{"formula": "GaLi5S4", "sg": "P21/m", "xc": "r2SCAN meta-GGA", "modulus of elasticity in shear [GPa]": 16.5, "Young's modulus E [GPa]": 42.9, "Poisson ratio (ν)": 0.30, "ρ [g cm⁻³]": 2.30, "bulk modulus [GPa]": 35.3, "universal anisotropy factor A_U": 3.5}
{"formula": "L12 Ni3Ge", "xc": "r2SCAN meta-GGA", "modulus of elasticity in shear [GPa]": 98.5, "Young's modulus E [GPa]": 256, "Poisson ratio (ν)": 0.30, "ρ [g cm⁻³]": 9.37, "bulk modulus [GPa]": 215, "universal anisotropy factor A_U": 0.30}
{"formula": "La2CuAg3", "sg": "Pmm2", "xc": "r2SCAN meta-GGA", "modulus of elasticity in shear [GPa]": 15.3, "Young's modulus E [GPa]": 42.5, "Poisson ratio (ν)": 0.39, "ρ [g cm⁻³]": 7.71, "bulk modulus [GPa]": 57.4, "universal anisotropy factor A_U": 0.69}
{"formula": "Cs2UO4", "sg": "I4/mmm", "xc": "r2SCAN meta-GGA", "modulus of elasticity in shear [GPa]": 24.4, "Young's modulus E [GPa]": 62.5, "Poisson ratio (ν)": 0.28, "ρ [g cm⁻³]": 6.49, "bulk modulus [GPa]": 41.9, "universal anisotropy factor A_U": 2.9, "experimental value": "density = 6.59 g/cm³ (ceramic, 298 K, theoretical density from X-ray lattice parameters, spark plasma sintered sample, powder XRD)"}
{"formula": "AlIrRhMg", "sg": "F-43m", "xc": "r2SCAN meta-GGA", "modulus of elasticity in shear [GPa]": 110, "Young's modulus E [GPa]": 277, "Poisson ratio (ν)": 0.26, "ρ [g cm⁻³]": 10.4, "bulk modulus [GPa]": 190, "universal anisotropy factor A_U": 0.01}
{"formula": "Ga2SiSe", "sg": "I-42d", "xc": "r2SCAN meta-GGA", "modulus of elasticity in shear [GPa]": 38.0, "Young's modulus E [GPa]": 95.0, "Poisson ratio (ν)": 0.25, "ρ [g cm⁻³]": 4.42, "bulk modulus [GPa]": 63.9, "universal anisotropy factor A_U": 0.46}
{"formula": "Ti4CrRu3", "sg": "P4/mmm", "xc": "r2SCAN meta-GGA", "modulus of elasticity in shear [GPa]": 105, "Young's modulus E [GPa]": 267, "Poisson ratio (ν)": 0.27, "ρ [g cm⁻³]": 7.87, "bulk modulus [GPa]": 196, "universal anisotropy factor A_U": 0.24}
{"formula": "Zr4AlSe8", "sg": "F-43m", "xc": "r2SCAN meta-GGA", "modulus of elasticity in shear [GPa]": 27.3, "Young's modulus E [GPa]": 71.3, "Poisson ratio (ν)": 0.31, "ρ [g cm⁻³]": 5.33, "bulk modulus [GPa]": 61.0, "universal anisotropy factor A_U": 0.02}